With DFT (r2SCAN), we obtain for tetragonal VNbO$_5$ (P4/nmm, tetragonal) a crystallographic density D$_x$ of 3.98 g/cc and an energy of cohesion of 6.30 eV atom⁻¹. With DFT (r2SCAN), we obtain for trigonal Be$_4$MgSrAs$_4$ (P-3m1, trigonal) a crystallographic density D$_x$ of 4.26 g/cc, a signed distance to the hull of all other phases (positive above) of 15 meV atom⁻¹ and an energy of cohesion of 3.59 eV atom⁻¹. Calculations on monoclinic NbErSr$_2$O$_6$ (C2/m, monoclinic) with DFT (r2SCAN) yield a crystallographic density D$_x$ of 6.32 g/cc and a signed distance to the hull of all other phases (positive above) of 7 meV atom⁻¹. With DFT (r2SCAN), we obtain for rhombohedral Ta$_2$C$_3$ (R-3m, rhombohedral) a crystallographic density D$_x$ of 11.82 g/cc, a signed distance to the hull of all other phases (positive above) of 436 meV atom⁻¹, an energy of cohesion of 7.87 eV atom⁻¹ and a density of states at the Fermi level of 0.38 per eV per atom. With r2SCAN+rVV10, we obtain for La5RhTe4 (C2/m) a crystallographic density D$_x$ of 6.65 g/cc, a signed distance to the hull of all other phases (positive above) of 20 meV atom⁻¹, an energy of cohesion of 5.31 eV atom⁻¹ and a density of states at the Fermi level of 0.49 per eV per atom. Calculations on trigonal PdSe$_2$O$_6$ (P-3, trigonal) with r2SCAN+rVV10 yield a crystallographic density D$_x$ of 5.15 g/cc, a signed distance to the hull of all other phases (positive above) of 102 meV atom⁻¹ and an energy of cohesion of 3.62 eV atom⁻¹. With r2SCAN+rVV10, we obtain for orthorhombic GaBiS$_3$ (Ama2, orthorhombic) a crystallographic density D$_x$ of 4.88 g/cc, a signed distance to the hull of all other phases (positive above) of 43 meV atom⁻¹ and an energy of cohesion of 3.55 eV atom⁻¹. With DFT (r2SCAN), we obtain for orthorhombic ordered Sr$_{0.25}$Ca$_{0.75}$Lu$_2$O$_4$ (Pmc2$_1$, orthorhombic) a crystallographic density D$_x$ of 8.28 g/cc, a signed distance to the hull of all other phases (positive above) of 26 meV atom⁻¹ and an energy of cohesion of 6.79 eV atom⁻¹. Calculations on pyrochlore-type indium disilicate with DFT (r2SCAN) yield a crystallographic density D$_x$ of 6.30 g/cc and an energy of cohesion of 5.49 eV atom⁻¹. In experiments on In2Si2O7 (C2/m), the density is 5112 kg/m³, or 5.112 g/cm³. With r2SCAN+rVV10, we obtain for Al2Te2S (P-3m1) a crystallographic density D$_x$ of 3.79 g/cc and an energy of cohesion of 3.75 eV atom⁻¹. With r2SCAN+U+rVV10, we obtain for tetragonal CuCaSrO$_2$I$_2$ (I4mm, tetragonal) a crystallographic density D$_x$ of 5.13 g/cc and a signed distance to the hull of all other phases (positive above) of 16 meV atom⁻¹. With DFT (r2SCAN), we obtain for rhombohedral Rh$_7$AsP$_3$ (R3m, rhombohedral) a crystallographic density D$_x$ of 8.82 g/cc, a signed distance to the hull of all other phases (positive above) of 61 meV atom⁻¹, an energy of cohesion of 5.38 eV atom⁻¹ and a density of states at the Fermi level of 0.25 per eV per atom.